- MgCdAt$_{4}$ (space group P222$_{1}$), superlattice with a 2 + 2 repeat: HSE06 theoretical band gap 2.9 eV
- NaAgCdSe$_{2}$ (space group P3m1): CAM-B3LYP theoretical band gap 3.3 eV